- S4 Sb1 V1 (P-6m2, #187), lead atom occupying an antimony lattice site, 1 in 4: PBE+D3(BJ) (remark: doubtful) net spin moment of the cell 1.923 μB